formula	symmetry	system	method	remark	⁶⁷Zn Fermi contact parameter a [MHz]	axial hyperfine parameter b(⁶⁷Zn) (where A∥ = a + 2b) [MHz]
zinc oxide	-	(Ag_Zn–Li_Zn) defect complex, charge 0, spin 1, about Cs symmetry, nucleus: Zn with 4 O at 1.95 to 2.01 Å, 3.26 Å from the atom with the most spin	HSE06	the isotropic part lacks core polarization	-5.27	0.58
aluminum nitride	-	(Mg_Al–Zn_Al) defect complex, charge 0, spin 1, about Cs symmetry, nucleus: Zn with 4 N at 1.93 to 2.13 Å, part of the defect, 2.06 Å from the atom with the most spin	PBEsol on HSE06 geometries	the isotropic part lacks core polarization	-24.1	3.44
IGZO	P2/m, monoclinic	(N_O–N_O) defect complex, Ga and Zn ordered in rows, charge +2, spin 1, on the O site with 2 Ga and 2 Zn at a mean 1.99 Å and the O site with 3 In and 1 Zn at a mean 2.12 Å, about C1 symmetry, nucleus: Zn with 3 O at 1.89 to 2.02 Å and 2 N at 2.01 to 2.19 Å, 2.01 Å from the atom with the most spin	r2SCAN on HSE06 geometries	the ground state is unsure; the isotropic part lacks core polarization	-12.2	3.05
α-aluminum oxide	-	(Ge_Al–Zn_Al) defect complex, charge +1, spin 1/2, about C1 symmetry, nucleus: Zn with 6 O at 1.92 to 2.18 Å, part of the defect, 2.08 Å from the atom with the most spin	PBEsol on HSE06 geometries	the isotropic part lacks core polarization	-28.7	-17.4
beta-gallium(III) oxide	-	(Zn_Ga–Zn_Ga) defect complex, charge -1, spin 1/2, on the Ga site with 4 O at a mean 1.84 Å and the Ga site with 4 O at a mean 1.84 Å, about Cs symmetry, nucleus: Zn with 4 O at 1.89 to 1.99 Å, part of the defect, 1.99 Å from the atom with the most spin, mean of 2 alike	PBEsol on HSE06 geometries	the isotropic part lacks core polarization	-12.9	-2.94
gallium nitride	-	(Mn_Ga–Zn_Ga) defect complex, charge 0, spin 3/2, about Cs symmetry, nucleus: Zn with 4 N at 2.00 to 2.13 Å, part of the defect, 3.2 Å from the atom with the most spin	r2SCAN on HSE06 geometries	the isotropic part lacks core polarization	3.73	-0.05